Calculations on Pt$_{3}$Ti$_{2}$ [No. 12] with EAM (force field) (remark: without LO-TO splitting) yield a top zone-centre optical mode of 284 1/cm.

Calculations on Au$_{6}$Nb$_{2}$Ta [No. 166] (at 6 GPa) with r²SCAN yield a density of states within about 0.2 eV of the Fermi energy of 0.266 states/eV per atom.